Calculated properties

crystal & space group & system & lab value & theory & remark & result \\
\hline
lithium carbide (LiC) & Immm & Al incorporated on the C sublattice, substituted fraction x = 1/16 & - & PBEsol & - & net spin moment of the cell 0.988 μB; largest spin moment on one atom 0.061 μB \\
3R-WS$_{2}$ & - & ultrathin sheet, 2-layer slab & - & LDA & - & cleavage energy 0.29 J/m² \\
BaSrNb2O6 & I4/mmm & N substituting for O, 1 in 18 & - & PBE & - & substitution energy 2.37 eV \\
TiTa$_{2}$W$_{3}$ intermetallic & P2/m & (100)-oriented surface, 5.6 Å thick layer & - & PBEsol & - & density of states within about 0.2 eV of the Fermi level 1.261 states/eV per atom \\
MgZnO2 & R3m & (11-20) surface, 9.8 Å film & - & PBE & - & surface energy 1.10 J/m² \\
Yb4SO3 & Pm-3m & - & - & WC & doubtful: it includes the strain energy of another functional's geometry & energy of mixing from YbO and YbS in the Fm-3m structure 200.7 meV/atom \\
beta-PbO & - & ultrathin sheet, 3-layer slab & - & r2SCAN & - & electron effective mass 0.34 electron masses \\
cadmium mercury zinc sulfide (CdHgZnS$_{3}$) & Cm & (010)-oriented surface, 6.1 Å thick layer & - & PBE & - & surface energy 0.31 J/m² \\
B27 TiSi(001) surface & - & 5.0 Å thick layer & - & PBE & - & mean distance to the nearest neighbour 2.472 Å; distance between the film's outermost nuclei 4.344 Å; shortest distance between two atoms 2.386 Å \\
tantalum vanadium oxide (TaVO$_{5}$) & P2$_{1}$/m & (010)-oriented surface, 7.5 Å thick layer & - & r²SCANh & - & ionization energy 7.52 eV \\
scandium indium nitride (ScInN$_{2}$) & P4/mmm & (110)-oriented surface, 11.4 Å thick layer & - & SCAN & - & calculated band gap 0.34 eV \\
BaSrRuO4 & I4mm & - & - & PBE & - & density of states within about 0.4 eV of the Fermi level 0.526 states/eV per atom \\
r-BN & R3m & ultrathin sheet, 3-layer slab & - & PBEsol & - & hole mass (harmonic mean over directions) 1.107 m_e \\
h-WO$_{3}$(11$\bar{2}$0) surface & P6/mmm & 12.4 Å thick layer & WO3 (P21/c): electron affinity = 6.4 eV & HSE06 & - & electron affinity 6.19 eV \\
CaC2-type BaO$_{2}$(001) surface & - & 13.8 Å thick layer & - & HSE06@PBE & - & calculated band gap 4.07 eV \\
rutile MgF2 & P42/mnm & (001) surface, 6.2 Å film & - & PBE & - & ionization energy 8.30 eV \\
Li3AgCl3Br & I4mm & (100) surface, 7.8 Å film & - & PBEsol & doubtful: it includes the strain energy of another functional's geometry & surface energy 0.24 J/m² \\
Cd$_{2}$SSe(11$\bar{2}$0) surface & P3m1 & 4.3 Å thick layer & - & HSE06@PBE & - & electron affinity 3.58 eV \\
HfSnSSe$_{3}$ & P3m1 & - & - & PBE0 & - & calculated widest gap near the Fermi level 1.875 eV; calculated gap between filled and empty levels 1.875 eV \\
LuNi2B2C & I4/mmm & (100) surface, 3.4 Å film & - & PBE & - & work function 4.41 eV \\
ZnGeN2 & R3m & - & - & PBEsol & - & elastic constant C44 70.27 GPa \\
cubic K$_{2}$SiF$_{6}$ & Fm$\bar{3}$m & neutral interstitial H atom, 36-atom supercell, referenced to the pure elements & - & PBE+D3(BJ) & doubtful: it includes the strain energy of another functional's geometry & formation energy 2.44 eV \\
ZrVP & Pnma & (100) surface, 9.8 Å film & - & r2SCAN & - & density of states within about 0.2 eV of the Fermi level 0.601 states/eV per atom \\
indium sulfide (InS) & - & ultrathin sheet & - & PBEsol & - & electron affinity 3.74 eV \\
hafnium vanadium oxide (HfVO$_{4}$) & Pc & (010)-oriented surface, 14.8 Å thick layer & - & PBE & - & largest spin moment on one atom 1.049 μB \\
aluminum gallium antimonide (AlGaSb$_{2}$) & P$\bar{4}$m2 & - & - & r2SCAN & - & shear modulus (Hill average) 33.74 GPa; Young's modulus (Hill average) 84.09 GPa; energy of mixing from GaSb and AlSb in the F-43m structure 3.838 meV/atom; Poisson's ratio (Hill average) 0.246; longitudinal speed of sound in a polycrystal 4.543 km/s; transverse speed of sound in a polycrystal 2.636 km/s \\
hexagonal YH$_{3}$O$_{3}$ & - & - & formation enthalpy = -337.6 kcal/mol (298 K) & SevenNet-0 (machine-learned potential) & - & formation energy -1.99 eV per atom \\
lanthanum nickel silicide (LaNi$_{2}$Si$_{2}$) & - & (100)-cut slab, ~8 Å thick, indexed on the ordered crystal's axes, outermost La replaced by Sr & - & PBE & - & work function 3.28 eV \\
MoReS2Se2 & Cm & sheet, 1 layer & - & LDA+SOC & - & calculated band gap 0.00 eV \\
Ga5PAs2Sb2 & R3m & (11-20) surface, 8.2 Å film & - & PBEsol & - & surface energy 0.56 J/m² \\
tantalum tin sulfide (TaSnS$_{2}$) & P6$_{3}$/mmc & (11$\bar{2}$0)-oriented surface, 6.6 Å thick layer & - & r²SCAN+rVV10 & - & density of states within about 0.2 eV of the Fermi level 0.258 states/eV per atom \\
PdNiGe2 & P21/m & (010) surface, 7.1 Å film & - & PET-OMat-S (machine-learned potential) & - & surface energy 1.12 J/m² \\